At the rev-vdW-DF2 level, GeAsS<sub>3</sub> in C2/m shows an onset of strong absorption (10 per μm) of 1.903 eV, a reflectance at 589 nm of 40.71 %, a refractive index at 589 nm of 4.333, a refractive index at 193 nm of 1.571 and an extinction coefficient at 193 nm of 1.697. When GeAsS3 (amorphous) is measured, the refractive index is 2.3 (film, at 632.8 nm, after halogen lamp exposure).
According to r2SCAN meta-GGA, ZnCdGe2P3As in P1 has an onset of strong absorption (10 per μm) of 1.939 eV, a reflectance at 589 nm of 40.72 %, a refractive index at 589 nm of 4.323, an extinction coefficient at 589 nm of 0.914, a refractive index at 193 nm of 1.543 and an extinction coefficient at 193 nm of 2.528.
At the LAK level, 2H-tungsten ditelluride in P6<sub>3</sub>/mmc (at 2 GPa) shows an onset of strong absorption (10 per μm) of 1.538 eV, a reflectance at 589 nm of 41.15 %, a refractive index at 589 nm of 4.304, an extinction coefficient at 589 nm of 1.058, a refractive index at 193 nm of 1.567 and an extinction coefficient at 193 nm of 2.358.
According to HSE06 hybrid DFT, In<sub>4</sub>GaB<sub>2</sub>P<sub>7</sub> in Imm2 (+2% biaxial strain in the (010) plane) has an onset of strong absorption (10 per μm) of 2.675 eV, a reflectance at 589 nm of 31.47 %, a refractive index at 589 nm of 3.550, an extinction coefficient at 589 nm of 0.139, a refractive index at 193 nm of 1.835 and an extinction coefficient at 193 nm of 2.872.
At the Hartree-Fock level, CuAsN<sub>2</sub> in Fdd2 (I-4 order) shows an onset of strong absorption (10 per μm) of 10.13 eV, a reflectance at 589 nm of 10.55 %, a refractive index at 589 nm of 1.962, an extinction coefficient at 589 nm of 0.000, a refractive index at 193 nm of 2.093 and an extinction coefficient at 193 nm of 0.000.
According to r2SCAN meta-GGA, chalcopyrite CuBSe<sub>2</sub> in I-42d (+1% biaxial strain in the (100) plane, other dimensions held) has an onset of strong absorption (10 per μm) of 2.626 eV, a reflectance at 589 nm of 30.48 %, a refractive index at 589 nm of 3.466, an extinction coefficient at 589 nm of 0.009, a refractive index at 193 nm of 2.686 and an extinction coefficient at 193 nm of 1.818.
According to HSE06+D3, TiSeS<sub>4</sub> in P2/m has an onset of strong absorption (10 per μm) of 1.530 eV, a reflectance at 589 nm of 47.21 %, a refractive index at 589 nm of 3.776, an extinction coefficient at 589 nm of 2.409, a refractive index at 193 nm of 1.379 and an extinction coefficient at 193 nm of 2.546.
At the HSE06 hybrid DFT level, Ag<sub>2</sub>HfSeO<sub>6</sub> in R3 (on the lattice of Ag2HfTeO6) shows an onset of strong absorption (10 per μm) of 4.112 eV, a reflectance at 589 nm of 11.30 %, a refractive index at 589 nm of 2.013, an extinction coefficient at 589 nm of 0.011, a refractive index at 193 nm of 2.114 and an extinction coefficient at 193 nm of 0.450.
At the mBJ level, Ruddlesden-Popper Ba2SnO4 in I4/mmm (at 3 GPa) shows an onset of strong absorption (10 per μm) of 5.471 eV, a reflectance at 589 nm of 9.902 %, a refractive index at 589 nm of 1.918, an extinction coefficient at 589 nm of 0.000, a refractive index at 193 nm of 2.367 and an extinction coefficient at 193 nm of 0.365.
According to mBJ, γ-tellurium dioxide (+2% uniaxial strain along [001]) has an onset of strong absorption (10 per μm) of 4.431 eV, a reflectance at 589 nm of 11.51 %, a refractive index at 589 nm of 2.027, an extinction coefficient at 589 nm of 0.000, a refractive index at 193 nm of 2.190 and an extinction coefficient at 193 nm of 0.963. Experimentally, unstrained TeO2 (P41212) has a refractive index of 2.27 (at 633 nm).
According to GGA-PBEsol, KAuS<sub>2</sub>O<sub>8</sub> in P-1 has an onset of strong absorption (10 per μm) of 2.418 eV, a reflectance at 589 nm of 18.18 %, a refractive index at 589 nm of 2.487, an extinction coefficient at 589 nm of 0.016, a refractive index at 193 nm of 1.852 and an extinction coefficient at 193 nm of 0.111.
At the HSE06 hybrid DFT level, 2H-WSe2 in P63/mmc shows an onset of strong absorption (10 per μm) of 2.211 eV, a reflectance at 589 nm of 37.95 %, a refractive index at 589 nm of 4.195, an extinction coefficient at 589 nm of 0.238, a refractive index at 193 nm of 2.455 and an extinction coefficient at 193 nm of 2.726. Experimentally, it has a refractive index of 4.5 (at 589 nm, only one index listed).
According to HSE06 hybrid DFT, BaCaAl4O8 in Pm (-2.25% biaxial strain in the (100) plane, other dimensions held) has an onset of strong absorption (10 per μm) of 7.218 eV, a reflectance at 589 nm of 7.333 %, a refractive index at 589 nm of 1.743, an extinction coefficient at 589 nm of 0.000, a refractive index at 193 nm of 1.982 and an extinction coefficient at 193 nm of 0.021.
At the DFT-LDA level, CuAlS2 in Fdd2 shows an onset of strong absorption (10 per μm) of 2.954 eV, a reflectance at 589 nm of 25.23 %, a refractive index at 589 nm of 3.014, an extinction coefficient at 589 nm of 0.115, a refractive index at 193 nm of 2.918 and an extinction coefficient at 193 nm of 2.026. Experimentally, CuAlS2 (chalcopyrite, I-42d) has a refractive index of 2.4.
According to GGA-PBEsol, Cu<sub>3</sub>AgZn<sub>2</sub>Si<sub>2</sub>Te<sub>8</sub> in C2 (+1% biaxial strain in the (010) plane) has an onset of strong absorption (10 per μm) of 1.179 eV, a reflectance at 589 nm of 32.68 %, a refractive index at 589 nm of 3.467, an extinction coefficient at 589 nm of 0.804, a refractive index at 193 nm of 1.411 and an extinction coefficient at 193 nm of 2.247.
According to r2SCAN meta-GGA, GaB<sub>4</sub>N<sub>3</sub>P<sub>2</sub> in R3m has an onset of strong absorption (10 per μm) of 4.319 eV, a reflectance at 589 nm of 21.68 %, a refractive index at 589 nm of 2.742, an extinction coefficient at 589 nm of 0.023, a refractive index at 193 nm of 3.353 and an extinction coefficient at 193 nm of 1.201.
At the r2SCAN meta-GGA level, BaAg<sub>2</sub>GeSSe<sub>3</sub> in Cm shows an onset of strong absorption (10 per μm) of 2.289 eV, a reflectance at 589 nm of 27.70 %, a refractive index at 589 nm of 3.204, an extinction coefficient at 589 nm of 0.231, a refractive index at 193 nm of 2.047 and an extinction coefficient at 193 nm of 1.756.
According to r2SCAN0, MgPb<sub>3</sub>S<sub>2</sub>SeTe in I4mm (+1.6% uniaxial strain along [110], other dimensions held) has an onset of strong absorption (10 per μm) of 2.841 eV, a reflectance at 589 nm of 30.84 %, a refractive index at 589 nm of 3.498, an extinction coefficient at 589 nm of 0.000, a refractive index at 193 nm of 1.458 and an extinction coefficient at 193 nm of 2.179.
According to r2SCAN meta-GGA, tetragonal perovskite strontium stannate (-1.2% uniaxial strain along [110]) has an onset of strong absorption (10 per μm) of 4.181 eV, a reflectance at 589 nm of 11.33 %, a refractive index at 589 nm of 2.015, an extinction coefficient at 589 nm of 0.000, a refractive index at 193 nm of 2.302 and an extinction coefficient at 193 nm of 0.329.
According to SOGGA11-X, Bi2AlS4I in C2/m (+2% biaxial strain in the (001) plane) has an onset of strong absorption (10 per μm) of 4.473 eV, a reflectance at 589 nm of 20.47 %, a refractive index at 589 nm of 2.653, an extinction coefficient at 589 nm of 0.000, a refractive index at 193 nm of 2.554 and an extinction coefficient at 193 nm of 2.696.
According to rMGGAC, triclinic SnAg2BeTe3S in P1 has an onset of strong absorption (10 per μm) of 1.980 eV, a reflectance at 589 nm of 34.24 %, a refractive index at 589 nm of 3.559, an extinction coefficient at 589 nm of 0.929, a refractive index at 193 nm of 1.897 and an extinction coefficient at 193 nm of 1.961.
According to DSH, CO2 in P42/mnm (at 8 GPa) (remark: doubtful: the result may have an error that comes from the set-up or the analysis) has an onset of strong absorption (10 per μm) of 12.57 eV, a reflectance at 589 nm of 4.463 %, a refractive index at 589 nm of 1.536 and a refractive index at 193 nm of 1.607. In the lab, CO2 (solid, Pa-3) at ambient pressure shows a refractive index of 1.41 (at 589 nm).
At the HLE17 level, Sb2STe2 in P2/m (+2% uniaxial strain along [010], other dimensions held) shows an onset of strong absorption (10 per μm) of 1.116 eV, a reflectance at 589 nm of 61.48 %, a refractive index at 589 nm of 5.179, an extinction coefficient at 589 nm of 3.950, a refractive index at 193 nm of 1.133 and an extinction coefficient at 193 nm of 1.304.
According to GGA-PBEsol, SrCa4MgSe6 in C2/m has an onset of strong absorption (10 per μm) of 3.017 eV, a reflectance at 589 nm of 22.34 %, a refractive index at 589 nm of 2.793, an extinction coefficient at 589 nm of 0.000, a refractive index at 193 nm of 2.007 and an extinction coefficient at 193 nm of 2.066.
According to HSE06 hybrid DFT, YAlO2S in P4mm has an onset of strong absorption (10 per μm) of 5.682 eV, a reflectance at 589 nm of 12.06 %, a refractive index at 589 nm of 2.064, an extinction coefficient at 589 nm of 0.000, a refractive index at 193 nm of 2.856 and an extinction coefficient at 193 nm of 0.469.
At the HSE06 hybrid DFT level, ordered AgIn<sub>0.5</sub>Al<sub>0.5</sub>S<sub>0.5</sub>Se<sub>1.5</sub> in P1 shows an onset of strong absorption (10 per μm) of 3.187 eV, a reflectance at 589 nm of 21.11 %, a refractive index at 589 nm of 2.692, an extinction coefficient at 589 nm of 0.138, a refractive index at 193 nm of 2.353 and an extinction coefficient at 193 nm of 1.411.
According to r2SCAN meta-GGA, BeCd<sub>3</sub>Se<sub>2</sub>Te<sub>2</sub> in Pmm2 (on the lattice of BeHg3Se2Te2) has an onset of strong absorption (10 per μm) of 2.519 eV, a reflectance at 589 nm of 24.84 %, a refractive index at 589 nm of 2.969, an extinction coefficient at 589 nm of 0.221, a refractive index at 193 nm of 1.728 and an extinction coefficient at 193 nm of 2.042.
At the BEEF-vdW level, Ag<sub>3</sub>HfF<sub>7</sub> in R3m shows an onset of strong absorption (10 per μm) of 3.219 eV, a reflectance at 589 nm of 9.493 %, a refractive index at 589 nm of 1.887, an extinction coefficient at 589 nm of 0.075, a refractive index at 193 nm of 1.808 and an extinction coefficient at 193 nm of 0.412.
At the r2SCAN meta-GGA level, perovskite yttrium scandate (+1% uniaxial strain along [100]) shows an onset of strong absorption (10 per μm) of 5.403 eV, a reflectance at 589 nm of 12.93 %, a refractive index at 589 nm of 2.123, an extinction coefficient at 589 nm of 0.000, a refractive index at 193 nm of 2.833 and an extinction coefficient at 193 nm of 0.987.
At the GGA-PBEsol level, wurtzite-derived Mg<sub>2</sub>PN<sub>3</sub> (+1.5% uniaxial strain along [001]) shows an onset of strong absorption (10 per μm) of 4.921 eV, a reflectance at 589 nm of 13.65 %, a refractive index at 589 nm of 2.172, an extinction coefficient at 589 nm of 0.000, a refractive index at 193 nm of 2.554 and an extinction coefficient at 193 nm of 0.953.
At the SCAN level, CaTi<sub>2</sub>O<sub>5</sub> in P-1 (on the lattice of CaGe2O5) shows an onset of strong absorption (10 per μm) of 3.852 eV, a reflectance at 589 nm of 16.28 %, a refractive index at 589 nm of 2.353, an extinction coefficient at 589 nm of 0.000, a refractive index at 193 nm of 2.333 and an extinction coefficient at 193 nm of 1.216.
At the B3PW91 level, trirutile zinc tantalate (+1% biaxial strain in the (100) plane) shows an onset of strong absorption (10 per μm) of 5.203 eV, a reflectance at 589 nm of 13.84 %, a refractive index at 589 nm of 2.185, an extinction coefficient at 589 nm of 0.000, a refractive index at 193 nm of 2.875 and an extinction coefficient at 193 nm of 1.403.